We ran ωB97M-V//r2SCAN+rVV10 on (1-ethyl-1,4-cyclohexadiene)(ethylbenzene)ruthenium adsorbed on a full inhibitor layer of (dimethylamino)trimethylsilane (bound by SiMe3(NMe2) + H* → SiC3H9* + C2H7N; 0.7 per nm²) on amorphous SiO2 with a methylated surface, used as a model of SiOCH, having 2.8 Si-CH3 and 1.4 OH per square nanometer (cell footprint 1.45 nm²) (remark: not checked against measurements; crowded by its periodic images; one patch of a glass that a learned potential made; the slab may have a lower form) and found that its molecular adsorption energy (negative if bound) is -0.90 eV.
When acetic acid adsorbed on bare (0001) face of cobalt (cell footprint 0.84 nm²) is calculated with rev-vdW-DF2//r2SCAN+rVV10 (remark: this method missed its lab check on desorption), the molecular adsorption energy (negative if bound) is -0.72 eV.